Calculated properties

Y3AuAl3Ge2 [No. 189]
functional: r2SCAN
real part of the dielectric function at 633 nm: 4.8
ε″(633 nm): 20

YPt2Zn [No. 166]
functional: r2SCAN
real part of the dielectric function at 633 nm: -5.6
ε″(633 nm): 14

V6IrGa [No. 38]
functional: r2SCAN
real part of the dielectric function at 633 nm: -4.7
ε″(633 nm): 30

Dy12Re5C15 [No. 189]
functional: r2SCAN
real part of the dielectric function at 633 nm: 10
ε″(633 nm): 13

FeRuIrGa [No. 216]
functional: r2SCAN
real part of the dielectric function at 633 nm: 13
ε″(633 nm): 29

Ca2Pt2Ag [No. 71]
functional: r2SCAN
real part of the dielectric function at 633 nm: -0.47
ε″(633 nm): 16

Sc5Pd2Pt5 [No. 12]
functional: r2SCAN
real part of the dielectric function at 633 nm: -6.0
ε″(633 nm): 14

Sc3Ru [No. 62]
functional: r2SCAN
real part of the dielectric function at 633 nm: 3.2
ε″(633 nm): 18